Task: estimate the r2SCAN with a full core hole result for an O atom (of a hydroxyl; neighbours Zn at 1.97 Å (which has 5 O), In at 2.10 Å (6 O); H at 1.011 Å; 1.01 Å from the defect) at interstitial H (charge +1; as a hydroxyl; nearest metals Zn at 2.3 Å, In at 2.5 Å, Zn at 2.7 Å, Zn at 2.7 Å and Zn at 2.8 Å) in amorphous In-Zn oxide (In:Zn = 1:3) (1 eV broadening, energy scale calibrated to ZnO's measured peak) (remark: such values missed their lab check; a learned potential made the glass; includes a lasting rearrangement of the glass).
Answer: rising-edge energy at 0.25 Mb in the O K-edge absorption spectrum 533.01 eV, O K-edge XAS centroid (528–548 eV) 539.53 eV and energy position E_max of the only O K-edge XAS maximum 539.3 eV

Q: What does r2SCAN with a full core hole give for an O atom (neighbours Ga at 1.89 Å (which has 5 O), Zn at 1.97 Å (4 O), Zn at 2.08 Å (5 O), In at 2.18 Å (5 O)) in amorphous In-Ga-Zn oxide (In:Ga:Zn = 1:1:2) (defect-free, quenched sample 4, 1 eV broadening, energy scale calibrated to ZnO's measured peak) (remark: such values missed their lab check; a learned potential made the glass)?
A: The rising-edge energy at 0.25 Mb in the O K-edge absorption spectrum is 532.01 eV, the O K-edge XAS centroid (528–548 eV) is 538.81 eV, the location of the 1st of 4 maxima in the O K-edge absorption cross-section is 534.0 eV, the O K-edge absorption peak energy (2nd of 4 peaks) is 535.5 eV, the position of the 3rd of 4 oxygen K-edge X-ray absorption peaks is 539.4 eV and the energy of the 4th of 4 peaks in the oxygen K-edge X-ray absorption spectrum is 541.7 eV.

Q: What does r2SCAN with a full core hole give for an O atom (neighbours In at 2.06 Å (which has 5 O), In at 2.17 Å (5 O), In at 2.23 Å (5 O), In at 2.45 Å (6 O)) in am-In₂O₃ (quenched sample no. 2, free of defects, convolved with a 1 eV broadening function, energies calibrated on the observed peak of ZnO) (remark: such values missed their lab check; a learned potential made the glass)?
A: The rising-edge energy at 0.25 Mb in the O K-edge absorption spectrum is 531.39 eV, the O K-edge XAS centroid (528–548 eV) is 538.09 eV, the location of the 1st of 2 maxima in the O K-edge absorption cross-section is 533.3 eV and the O K-edge absorption peak energy (2nd of 2 peaks) is 537.1 eV.

Q: What does r2SCAN with half a core hole give for an O atom (of a hydroxyl; neighbours Ga at 1.99 Å (which has 5 O), Zn at 2.01 Å (4 O), Zn at 2.18 Å (5 O); H at 0.979 Å; 0.98 Å from the defect) at interstitial H (charge +1; as a hydroxyl; nearest metals Zn at 2.4 Å, Ga at 2.5 Å, Zn at 2.7 Å, Zn at 2.7 Å and Zn at 2.7 Å) in amorphous mixed oxide of indium, gallium and zinc in the atomic proportions 1:1:4 (1 eV line broadening, absolute energy scale set by the measured peak of ZnO) (remark: such values missed their lab check; a learned potential made the glass; includes a lasting rearrangement of the glass)?
A: The rising-edge energy at 0.25 Mb in the O K-edge absorption spectrum is 533.81 eV, the O K-edge XAS centroid (528–548 eV) is 540.59 eV, the location of the 1st of 2 maxima in the O K-edge absorption cross-section is 536.1 eV and the O K-edge absorption peak energy (2nd of 2 peaks) is 541.1 eV.

Q: What does r2SCAN with half a core hole give for an O atom (neighbours Ga at 1.82 Å (which has 4 O), In at 2.14 Å (5 O), In at 2.20 Å (6 O)) in InGaZnO₄ (amorphous, quench rate = 270 K/ps) (quenched sample no. 4, free of defects, convolved with a 1 eV broadening function, energies calibrated on the observed peak of ZnO) (remark: such values missed their lab check; a learned potential made the glass)?
A: The rising-edge energy at 0.25 Mb in the O K-edge absorption spectrum is 531.54 eV, the O K-edge XAS centroid (528–548 eV) is 538.81 eV, the location of the 1st of 4 maxima in the O K-edge absorption cross-section is 533.8 eV, the O K-edge absorption peak energy (2nd of 4 peaks) is 535.8 eV, the position of the 3rd of 4 oxygen K-edge X-ray absorption peaks is 539.1 eV and the energy of the 4th of 4 peaks in the oxygen K-edge X-ray absorption spectrum is 547.0 eV.

Task: estimate the LAK with a full core hole on r2SCAN geometries result for an O atom (neighbours Ga at 1.87 Å (which has 4 O), Zn at 2.00 Å (4 O), In at 2.15 Å (5 O), In at 2.43 Å (6 O)) in amorphous In-Ga-Zn oxide (In:Ga:Zn = 5:1:3) (defect-free, quenched sample 2, 1 eV broadening, energy scale calibrated to ZnO's measured peak) (remark: such values missed their lab check; a learned potential made the glass).
Answer: rising-edge energy at 0.25 Mb in the O K-edge absorption spectrum 532.52 eV, O K-edge XAS centroid (528–548 eV) 538.18 eV, location of the 1st of 2 maxima in the O K-edge absorption cross-section 534.7 eV and O K-edge absorption peak energy (2nd of 2 peaks) 545.3 eV

Task: estimate the r2SCAN with half a core hole result for an O atom (neighbours In at 2.03 Å (which has 4 O), In at 2.11 Å (6 O), In at 2.11 Å (6 O)) in amorphous mixed oxide of indium, gallium and zinc in the atomic proportions 3:1:1 (quenched sample no. 3, free of defects, convolved with a 1 eV broadening function, energies calibrated on the observed peak of ZnO) (remark: such values missed their lab check; a learned potential made the glass).
Answer: rising-edge energy at 0.25 Mb in the O K-edge absorption spectrum 531.17 eV, O K-edge XAS centroid (528–548 eV) 538.29 eV, location of the 1st of 4 maxima in the O K-edge absorption cross-section 533.1 eV, O K-edge absorption peak energy (2nd of 4 peaks) 535.1 eV, position of the 3rd of 4 oxygen K-edge X-ray absorption peaks 537.4 eV and energy of the 4th of 4 peaks in the oxygen K-edge X-ray absorption spectrum 545.9 eV

Q: What does r2SCAN with a full core hole give for an O atom (of a hydroxyl; neighbours Zn at 1.94 Å (which has 4 O), In at 2.13 Å (6 O), In at 2.31 Å (5 O); H at 1.046 Å; 1.05 Å from the defect) at interstitial H (charge +1; as a hydroxyl; nearest metals Zn at 2.3 Å, Zn at 2.4 Å, In at 2.6 Å, In at 2.6 Å and In at 2.8 Å) in amorphous In-Ga-Zn oxide (In:Ga:Zn = 3:1:2) (1 eV broadening, energy scale calibrated to ZnO's measured peak) (remark: such values missed their lab check; a learned potential made the glass)?
A: The rising-edge energy at 0.25 Mb in the O K-edge absorption spectrum is 533.36 eV, the O K-edge XAS centroid (528–548 eV) is 539.70 eV, the location of the 1st of 2 maxima in the O K-edge absorption cross-section is 535.3 eV and the O K-edge absorption peak energy (2nd of 2 peaks) is 539.8 eV.

Task: estimate the r2SCAN with half a core hole result for an O atom (neighbours In at 2.11 Å (which has 5 O), In at 2.18 Å (5 O), In at 2.28 Å (5 O), In at 2.46 Å (6 O)) in amorphous In-Zn oxide (In:Zn = 1:1) (defect-free, quenched sample 3, 1 eV broadening, energy scale calibrated to ZnO's measured peak) (remark: such values missed their lab check; a learned potential made the glass).
Answer: rising-edge energy at 0.25 Mb in the O K-edge absorption spectrum 531.29 eV, O K-edge XAS centroid (528–548 eV) 537.72 eV, location of the 1st of 2 maxima in the O K-edge absorption cross-section 535.3 eV and O K-edge absorption peak energy (2nd of 2 peaks) 544.4 eV

Q: What does LAK with a full core hole on r2SCAN geometries give for an O atom (neighbours Zn at 2.12 Å (which has 4 O), In at 2.13 Å (5 O), In at 2.16 Å (5 O), Zn at 2.17 Å (5 O); 2.27 Å from the defect) at an O vacancy (charge +2; the missing O was bonded to 1 In and 3 Zn; nearest metals Zn at 2.0 Å, In at 2.3 Å, Zn at 2.4 Å, Zn at 2.5 Å and In at 3.6 Å) in amorphous mixed oxide of indium, gallium and zinc in the atomic proportions 5:1:6 (1 eV line broadening, absolute energy scale set by the measured peak of ZnO) (remark: such values missed their lab check; a learned potential made the glass)?
A: The rising-edge energy at 0.25 Mb in the O K-edge absorption spectrum is 531.14 eV, the O K-edge XAS centroid (528–548 eV) is 538.10 eV, the location of the 1st of 6 maxima in the O K-edge absorption cross-section is 532.3 eV, the O K-edge absorption peak energy (2nd of 6 peaks) is 533.7 eV, the position of the 3rd of 6 oxygen K-edge X-ray absorption peaks is 537.1 eV and the energy of the 4th of 6 peaks in the oxygen K-edge X-ray absorption spectrum is 539.3 eV.

Task: estimate the r2SCAN with half a core hole result for an O atom (neighbours Ga at 1.87 Å (which has 4 O), In at 2.13 Å (4 O), In at 2.16 Å (5 O); 2.76 Å from the defect) at an O vacancy (charge 0; the missing O was bonded to 1 In, 1 Ga and 2 Zn; nearest metals Ga at 1.7 Å, Zn at 1.9 Å, Zn at 2.0 Å, In at 2.9 Å and Ga at 3.2 Å) in amorphous mixed oxide of indium, gallium and zinc in the atomic proportions 4:2:3 (1 eV line broadening, absolute energy scale set by the measured peak of ZnO) (remark: such values missed their lab check; a learned potential made the glass).
Answer: rising-edge energy at 0.25 Mb in the O K-edge absorption spectrum 530.94 eV, O K-edge XAS centroid (528–548 eV) 538.74 eV, location of the 1st of 3 maxima in the O K-edge absorption cross-section 534.0 eV, O K-edge absorption peak energy (2nd of 3 peaks) 536.4 eV and position of the 3rd of 3 oxygen K-edge X-ray absorption peaks 540.0 eV

Q: What does LAK with a full core hole on r2SCAN geometries give for an O atom (neighbours Ga at 1.85 Å (which has 4 O), In at 2.10 Å (6 O), In at 2.18 Å (6 O)) in amorphous mixed oxide of indium, gallium and zinc in the atomic proportions 10:1:1 (quenched sample no. 2, free of defects, convolved with a 1 eV broadening function, energies calibrated on the observed peak of ZnO) (remark: such values missed their lab check; a learned potential made the glass)?
A: The rising-edge energy at 0.25 Mb in the O K-edge absorption spectrum is 531.91 eV, the O K-edge XAS centroid (528–548 eV) is 538.40 eV, the location of the 1st of 4 maxima in the O K-edge absorption cross-section is 533.7 eV, the O K-edge absorption peak energy (2nd of 4 peaks) is 536.8 eV, the position of the 3rd of 4 oxygen K-edge X-ray absorption peaks is 540.8 eV and the energy of the 4th of 4 peaks in the oxygen K-edge X-ray absorption spectrum is 545.3 eV.

Task: estimate the r2SCAN with half a core hole result for an O atom (neighbours In at 2.00 Å (which has 4 O), In at 2.04 Å (5 O)) in non-crystalline In-Ga oxide of metal composition In:Ga = 1:1 (quenched sample no. 4, free of defects, convolved with a 1 eV broadening function, energies calibrated on the observed peak of ZnO) (remark: such values missed their lab check; a learned potential made the glass).
Answer: rising-edge energy at 0.25 Mb in the O K-edge absorption spectrum 530.13 eV, O K-edge XAS centroid (528–548 eV) 538.25 eV, location of the 1st of 4 maxima in the O K-edge absorption cross-section 532.2 eV, O K-edge absorption peak energy (2nd of 4 peaks) 534.0 eV, position of the 3rd of 4 oxygen K-edge X-ray absorption peaks 536.6 eV and energy of the 4th of 4 peaks in the oxygen K-edge X-ray absorption spectrum 545.0 eV

Q: What does LAK with a full core hole on r2SCAN geometries give for an O atom (neighbours Ga at 1.86 Å (which has 4 O), Zn at 1.95 Å (4 O), In at 2.15 Å (5 O)) in amorphous In-Ga-Zn oxide (In:Ga:Zn = 1:3:6) (defect-free, quenched sample 1, 1 eV broadening, energy scale calibrated to ZnO's measured peak) (remark: such values missed their lab check; a learned potential made the glass)?
A: The rising-edge energy at 0.25 Mb in the O K-edge absorption spectrum is 531.52 eV, the O K-edge XAS centroid (528–548 eV) is 538.54 eV, the location of the 1st of 4 maxima in the O K-edge absorption cross-section is 533.4 eV, the O K-edge absorption peak energy (2nd of 4 peaks) is 535.3 eV, the position of the 3rd of 4 oxygen K-edge X-ray absorption peaks is 537.0 eV and the energy of the 4th of 4 peaks in the oxygen K-edge X-ray absorption spectrum is 543.7 eV.

Task: estimate the r2SCAN with half a core hole result for an O atom (neighbours Ga at 1.86 Å (which has 4 O), Ga at 1.87 Å (4 O), Ga at 1.89 Å (5 O)) in am-Ga₂O₃ (quenched sample no. 1, free of defects, convolved with a 1 eV broadening function, energies calibrated on the observed peak of ZnO) (remark: such values missed their lab check; a learned potential made the glass).
Answer: rising-edge energy at 0.25 Mb in the O K-edge absorption spectrum 533.22 eV, O K-edge XAS centroid (528–548 eV) 539.46 eV, location of the 1st of 3 maxima in the O K-edge absorption cross-section 536.8 eV, O K-edge absorption peak energy (2nd of 3 peaks) 539.8 eV and position of the 3rd of 3 oxygen K-edge X-ray absorption peaks 547.3 eV

Task: estimate the LAK with a full core hole on r2SCAN geometries result for an O atom (neighbours Zn at 1.97 Å (which has 4 O), Zn at 2.08 Å (5 O), In at 2.12 Å (5 O), In at 2.21 Å (6 O)) in amorphous In-Ga-Zn oxide (In:Ga:Zn = 4:1:1) (defect-free, quenched sample 4, 1 eV broadening, energy scale calibrated to ZnO's measured peak) (remark: such values missed their lab check; a learned potential made the glass).
Answer: rising-edge energy at 0.25 Mb in the O K-edge absorption spectrum 531.91 eV, O K-edge XAS centroid (528–548 eV) 538.13 eV, location of the 1st of 2 maxima in the O K-edge absorption cross-section 533.8 eV and O K-edge absorption peak energy (2nd of 2 peaks) 538.1 eV